DFT results

According to PBE, the (100) face of stishovite (silica) [P4_2/mnm] (film 19.0 angstroms in thickness) has an average nearest-neighbour interatomic distance of 1.761 Å, a slab thickness between the outermost nuclei of 18.75 Å and a shortest interatomic distance d_min of 1.699 Å.
At the PBE level, the (010) orthorhombic CoFe surface [Cmmm] (film 4.0 angstroms in thickness) shows an average nearest-neighbour interatomic distance of 2.397 Å, a slab thickness between the outermost nuclei of 2.070 Å and a shortest interatomic distance d_min of 2.335 Å.